First-principles data

Within r2SCAN+D4, Cu_Zn (site 5 of 6) in Zn₈SeTe₇ (No. 25) (sublattice concentration 1/16) is found to have a calculated widest gap near the Fermi level of 1.369 eV and a calculated gap between filled and empty levels of 0.000 eV.
La₃FeC₃(100) surface (No. 63) (8.6-Å-thick slab) was studied in DFT (r2SCAN), where its net magnetic moment equals 0.36 μB per atom.
Within hybrid DFT (HSE06), La₂PTe(112̄0) surface (No. 160) (4.2-Å-thick slab) is found to have a calculated band gap of 0.00 eV.
Within hybrid DFT (HSE06), beta-NaFeO2-type zinc germanium nitride(010) surface (16.0-Å-thick slab) is found to have an electron affinity of 3.90 eV.
AgInTiS₃(010) surface (No. 63) (22.7-Å-thick slab) was studied in DFT (r2SCAN) (remark: doubtful: the k-mesh, or the interpolation on it, may be too coarse), where its surface energy equals 0.47 J/m².
PtNiCu₃(110) surface (No. 44) (4.2-Å-thick slab) was studied in AM05, where its work function equals 5.12 eV.
Within r2SCAN+rVV10, Nb_Ta in Ta₃Al (No. 223) (sublattice concentration 1/24) (remark: doubtful: it includes the strain energy of another functional's geometry) is found to have a substitution energy of -0.12 eV.
Within DFT (r2SCAN), Cuᵢ× in AgCu₈Se₆ (No. 148) (30-atom cell, μi = μi(pure element)) is found to have a formation energy of 0.28 eV.
perovskite InCrO₃(100) surface (10.7-Å-thick slab) was studied in HISS (remark: not the ground state; doubtful: it includes the strain energy of another functional's geometry), where its surface energy equals 1.75 J/m².
Within DFT-PBEsol, BaVF₆(112̄0) surface (No. 166) (11.1-Å-thick slab) is found to have a work function of 5.48 eV.
Within DFT-PBEsol, a neutral O vacancy (3-fold site) in ZnBi2MnO6 (R3) (30-atom cell) (remark: doubtful) is found to have a calculated widest gap near the Fermi level of 0.287 eV.
Within SG4, the (100) surface of Ca₂SnO₄ (calcium orthostannate) (No. 55) (14.3-Å-thick slab) is found to have an electron affinity of 3.50 eV.
Au_Sn in tetragonal rutile tin dioxide (12.5% Au substitution) was studied in r2SCAN+rVV10 (remark: doubtful), where its net spin moment of the cell equals 0.500 μB and its largest spin moment on one atom equals 0.210 μB.
EuGa (C2/m) was studied in PET-OMat-S (machine-learned potential), where its lowest optical phonon at the zone centre (negative if imaginary) equals 46.15 cm⁻¹.
B₄P₃As(112̄0) surface (No. 156) (4.8-Å-thick slab) was studied in optPBE-vdW (remark: doubtful: it includes the strain energy of another functional's geometry), where its surface energy equals 1.66 J/m².
Ga₂Al₃P₄As(010) surface (No. 44) (7.8-Å-thick slab) was studied in DFT-PBEsol, where its surface energy equals 0.90 J/m².
Within HSE12s, RhPd₃(100) surface (No. 139) (5.8-Å-thick slab) is found to have a calculated band gap of 0.00 eV.
Ba₂Pt₆GaAs(112̄0) surface (No. 166) (13.4-Å-thick slab) was studied in hybrid DFT (HSE06) (remark: doubtful: it includes the strain energy of another functional's geometry), where its surface energy equals 0.93 J/m².
Within vdW-DF-cx, Au₂In (No. 36) is found to have a density of states within about 0.2 eV of the Fermi level of 0.287 states/eV per atom.
Within HSE06+D3, a sheet of WMoS3Se (P2/m) (1 layer) is found to have a calculated band gap of 2.20 eV.
Within DFT-PBEsol, Ba₂CaIn₂Sb₄(010) surface (No. 12) (10.2-Å-thick slab) is found to have a calculated band gap of 0.00 eV.
ScPtNiGa(112̄0) surface (No. 187) (10.4-Å-thick slab) was studied in hybrid DFT (HSE06), where its calculated band gap equals 0.00 eV.
ZrRh (No. 63) was studied in BLYP, where its density of states within about 0.4 eV of the Fermi level equals 0.640 states/eV per atom.
Fe13Co2Pt (P4/mmm) was studied in optB88-vdW (remark: doubtful: it includes the strain energy of another functional's geometry), where its formation energy equals -0.02 eV per atom.
The (010) surface of CrMoAs2 (Pmc21) (18.7 Å film) was studied in DFT (r2SCAN), where its work function equals 3.36 eV.
A vanadium dopant on a Ti site in TiNi₇ (No. 225) (sublattice concentration 1/4) was studied in r2SCAN+rVV10 (remark: doubtful: it includes the strain energy of another functional's geometry), where its substitution energy equals 0.84 eV.
A sheet of Mn₃PtS₈ (No. 166) (1-layer) was studied in hybrid DFT (HSE06), where its ionization potential equals 6.23 eV.
Within PBEsol+D3(BJ), Na_Mg in wurtzite magnesium telluride (No. 186) (sublattice concentration 1/18) (remark: doubtful: the moment doesn't fit the electron count, so bands are partly filled on this k-mesh) is found to have a net spin moment of the cell of 0.878 μB and a largest spin moment on one atom of 0.078 μB.
ThCrS₃(001) surface (No. 62) (11.7-Å-thick slab) was studied in DFT-PBEsol (remark: not the ground state), where its net magnetic moment equals 0.60 μB per atom.
PtCoNi6 (Pmm2) was studied in DFT-PBEsol, where its calculated band gap equals 0.00 eV.
Within hybrid DFT (HSE06), Ge_In (site 1 of 2) in ScInO₃ (No. 146) (sublattice concentration 1/8) is found to have a calculated widest gap near the Fermi level of 3.992 eV and a calculated gap between filled and empty levels of 0.000 eV.
Within r2SCAN+SOC, Nb₄GaTe₆Se₂ (No. 44) is found to have a density of states within about 0.4 eV of the Fermi level of 0.415 states/eV per atom.